Simulation summary

Compound & Symmetry & Functional & Formation energy [eV/atom] \\
\hline
Na₂TlPSe₄ & I4̄2m, no. 121 & r²SCAN & -0.73 \\